Calculated properties

With HSE06 on r²SCAN geometries, we obtain for a Ga atom (bonded to 4 O; 3.10 Å from the defect) at interstitial H (charge +1; as a hydroxyl; nearest metals Zn at 2.4 Å, Zn at 2.5 Å, Zn at 2.5 Å, Ga at 3.0 Å and Zn at 3.0 Å) in amorphous Ga-Zn oxide (Ga:Zn = 1:1) (remark: such values missed their lab check; a learned potential made the glass) a ⁷¹Ga quadrupole coupling C_Q (eQV_zz/h) of 13.5 MHz.